Simulation summary

r2SCAN on r2SCAN+rVV10 geometries predicts that a Pca2_1 ZrO₂ (110) slab in vacuum (8 cation layers) (polar axis c, with 1 H2O taken up on each face per 37 Å² cell) (remark: not checked against measurements; sensitive to the arrangement of H) has an absolute value of the vacuum-level discontinuity across the film of 0.01 eV.

r2SCAN+rVV10 gives a freestanding (101̄0)-oriented film of wurtzite AlN (P63mc, 6 cation layers thick) (2×1 cell, with 1 NH3 taken up on each face per 31 Å² cell) (remark: not checked against measurements; sensitive to the arrangement of H) an absolute value of the vacuum-level discontinuity across the film of 0.00 eV and a shift in bulk-based ionization potential from the bare-slab value (averaged over both surfaces) of -1.74 eV.

r2SCAN on r2SCAN+rVV10 geometries gives a free-standing (001) film of 6 cation layers cut from monoclinic (P21/c) HfO2 (with 1 H2O taken up on each face per 26 Å² cell) (remark: not checked against measurements; sensitive to the arrangement of H) an absolute value of the vacuum-level discontinuity across the film of 0.00 eV.

LDA on r2SCAN+rVV10 geometries gives a free-standing Hf₀.₅Zr₀.₅O₂ slab (parent phase: tetragonal P42/nmc, orientation: (101), cation layers: 5) (indexed on a 3.6 × 3.6 × 5.2 Å cell, Hf and Zr in alternate planes, with 2 × (O replaced by NH) on each face per 45 Å² cell) (remark: not checked against measurements; sensitive to the arrangement of H) an absolute value of the vacuum-level discontinuity across the film of 0.03 eV.